Crystal & Space group & Theory & Calculated bandgap energy [eV] \\
\hline
Nb$_2$CoRh$_5$ & I4/mmm, #139 & r²SCAN & 0.00 \\